Simulation summary

Task: estimate the vdW-DF3-opt2 result for ordered BaAgI0.5Br2.5 (Cm) (remark: doubtful: it includes the strain energy of another functional's geometry).
Answer: formation energy referenced to the C2/m phases of BaAgI3 and BaAgBr3 7.434 meV/atom